Calculated properties

[MEAM (force field)] delta-titanium nitride, +4.5% shear deformation between [001] and [110]: strain energy = 11.07 meV/atom, shearing stress = 8.262 GPa
[PBE] fluorite TiO2 (Fm-3m): energy per atom referenced to the P21/c structure = 240.8 meV/atom